First-principles data

Formula  System  Method  Remark  Quadrupole coupling C_Q of ¹⁷O [MHz]
a-InGaZnO4  O atom (bonded to 2 In and 1 Ga; 3.09 Å from the defect) at interstitial H (charge -1; as H on metal; nearest metals Ga at 1.6 Å, Zn at 1.8 Å, Zn at 2.9 Å, Zn at 3.2 Å and Zn at 3.3 Å)  HSE06 on r²SCAN geometries  such values missed their lab check; a learned potential made the glass; the structure isn't a minimum in HSE06; usually not the lowest form at this charge  6.34